Calculated properties

We ran DFT-r2SCAN on GeHf₂SbTh₂ (001) in I4mm, tetragonal and found that its E_surf is 1.07 J m-2.
When CuLuS₂ (112̄0) in P3m1, trigonal is calculated with DFT-r2SCAN, the E_surf is 0.81 J m-2.
When CdLa₂Pd₂ (211) in P4/mbm, tetragonal is calculated with r²SCAN+rVV10, the E_surf is 1.14 J m-2.
When half-Heusler titanium nickel stannide (110) in F4̄3m, cubic (spin polarization neglected) is calculated with r²SCAN+rVV10, the E_surf is 2.26 J m-2.